{"formula": "Si(110), with one H on each top Si atom, then modified (added H: 6.4 per nm²)", "case": "recoil ejection of SiH3 from the surface, kick along the outward normal to the group SiH3 as a whole, which has 1 Si-Si bond to the surface and whose Si lies 1.36 Å below the highest atom, 1.25 nm² cell at 0 K", "xc": "r2SCAN molecular dynamics", "remark": "not checked against measurements", "estimated final outward KE of escaped SiH3 following a recoil of 5.11 eV [eV]": 0.43, "estimated final outward KE of escaped SiH3 following a recoil of 5.332 eV [eV]": 0.82, "estimated final outward KE of escaped SiH3 following a recoil of 5.804 eV [eV]": 1.57}